Ge-Ge bond cleavage in GeF3-GeH3 (a cluster model of germanium) by OH⁻ in aqueous solution, associative pathway, 3 additional explicit waters, etchant concentration 1 mol/L by ωB97M-V/SMD//B3LYP-D4 (remark: this method missed its lab check; no saddle was found, so a constrained structure stands in for it) => activation free energy ΔG‡ from the isolated reactants to TS1 at 25 °C (H transfer with formation of the Ge-O bond) 35.6 kJ/mol
Si–N bond scission by NH4⁺/HF2⁻ in water for the SiF3-NHSiH3 cluster model of silicon nitride, associative reaction path, 1 M etchant as a preformed complex, 3 added explicit waters by LC-ωPBE-D3(BJ)/SMD//B3LYP-D4 (remark: this method missed its lab check; the vibrations don't confirm a saddle) => Gibbs free energy change at 25 °C from the separated reactants to transition state 1 (Si-F bond-forming step) 27.6 kJ/mol
oxidative attack of H2O2 on the In–As bond of the In(OH)2(H2O)–AsH2 cluster model of InAs in water, 3 more waters included explicitly, 1 mol dm⁻³ etchant, oxidation proceeds stepwise by ωB97M-V/C-PCM//B3LYP-D4 (remark: this method missed its lab check; probably too high, as this functional overestimates saddles with a long O-O bond; includes the metal's uptake of water; the metal may hold too few waters) => Gibbs energy of the first transition state relative to the separated reactants (As-O forms, O-O breaks and 2 H transfers, 25 °C) 117.1 kJ/mol
Si–Ge hydrolysis (cluster: SiH(GeH3)F-GeH3, model for: SiGe, reagent and solvent: water), in neat water with 3 additional explicit waters, associative route by PBE0-D3(BJ)/SMD//B3LYP-D4 (remark: this method missed its lab check; in ωB97M-V/SMD it lies below a neighboring minimum, so is no barrier from that side) => G(TS1) − ΣG(isolated reactants) at 25 °C (Si–O bond formation and 2 H transfers) 61.7 kJ/mol, G(TS3, H transfer) − G(isolated reactants) at 25 °C 58.3 kJ/mol
aqueous Si(SiH3)3–F + H2O reaction (Si–F cleavage, cluster model of Si following a halogen etch), in neat water with 3 additional explicit waters, associative route by PBE0-D3(BJ)/SMD//B3LYP-D4 (remark: this method missed its lab check; in ωB97M-V/SMD it lies below a neighboring minimum, so is no barrier from that side) => G(TS1) − ΣG(isolated reactants) at 25 °C (Si–O bond formation and 2 H transfers) 68.7 kJ/mol
the aqueous oxidation of the Si-H bond of Si(OSiH3)(SiH3)2-H (a cluster model of silicon's native oxide) by HO2⁻, 3 further explicit waters, etchant at 1 mol/L, multistep oxidation by LC-ωPBE-D3(BJ)/SMD//B3LYP-D4 (remark: this method missed its lab check; no saddle was found, so a constrained structure stands in for it) => Gibbs free energy change at 25 °C from the separated reactants to transition state 1 (Si-O bond-forming step) 27.3 kJ/mol
HF2⁻ attack on a Si(OSiH3)F2-OSiH3 cluster representing SiO2 with Si–O bond rupture in aqueous medium, associative pathway, 3 additional explicit waters, etchant concentration 1 mol/L by LC-ωPBE-D3(BJ)/SMD//B3LYP-D4 (remark: this method missed its lab check; in ωB97M-V/SMD it lies below a neighboring minimum, so is no barrier from that side) => Gibbs free energy change at 25 °C from the separated reactants to transition state 1 (Si-F bond-forming step) 32.8 kJ/mol
aqueous oxidation of the Si-H bond of Si(OSiH3)(SiH3)2-H (a cluster model of silicon's native oxide) by H2O2, 3 more waters included explicitly, 1 mol dm⁻³ etchant, oxidation proceeds stepwise by r2SCAN-D4/SMD//B3LYP-D4 (remark: this method missed its lab check; in ωB97M-V/SMD it lies below a neighboring minimum, so is no barrier from that side) => G(TS1) − ΣG(isolated reactants) at 25 °C (Si–O bond formation and 2 H transfers) 58.5 kJ/mol
cleavage of the Si–N bond of the silicon nitride cluster model Si(NHSiH3)2(OH)-NHSiH3 by H3PO4 in aqueous solution, associative pathway, 3 additional explicit waters, etchant concentration 1 mol/L by r2SCAN-D4/SMD//B3LYP-D4 (remark: this method missed its lab check; the vibrations don't confirm a saddle) => Gibbs free energy change at 25 °C from the separated reactants to transition state 1 (Si-O bond-forming step) 41.1 kJ/mol
aq. HO2⁻ oxidation of Ge(OH)2F-SiH3 (Ge-Si bond, cluster model for SiGe), 3 more waters included explicitly, 1 mol dm⁻³ etchant, oxidation proceeds stepwise by r2SCAN-D4/SMD//B3LYP-D4 (remark: this method missed its lab check; no saddle was found, so a constrained structure stands in for it) => Gibbs free energy change at 25 °C from the separated reactants to transition state 1 (Ge-O bond-forming step) 12.9 kJ/mol
H3O⁺-assisted hydrolysis of Si(OH)3–OSi(OH)F2 (a cluster mimicking SiO2) at the Si–O bond in water, associative pathway, 3 additional explicit waters, etchant concentration 1 mol/L by ωB97M-V/C-PCM//B3LYP-D4 (remark: this method missed its lab check; in ωB97M-V/SMD it lies below a neighboring minimum, so is no barrier from that side; probably too high, as the hydronium must stay beside the bond) => Gibbs free energy change at 25 °C from the separated reactants to transition state 1 (Si-O bond-forming step) 68.5 kJ/mol, TS2 free energy referenced to the free reactants (H-transfer step, T = 25 °C) 84.8 kJ/mol, G(TS3, Si-O breaking + H transfer) − G(separated reactants) at 25 °C 85.5 kJ/mol
Ge-Si oxidation reaction of Ge(SiH3)2(OH)-SiH3 (a molecular model of SiGe) with aqueous peroxyacetic acid, 3 more waters included explicitly, 1 mol dm⁻³ etchant, oxidation proceeds stepwise by ωB97M-V/C-PCM//B3LYP-D4 (remark: this method missed its lab check; the vibrations don't confirm a saddle) => Gibbs free energy change at 25 °C from the separated reactants to transition state 1 (Si-O bond-forming step) 79.9 kJ/mol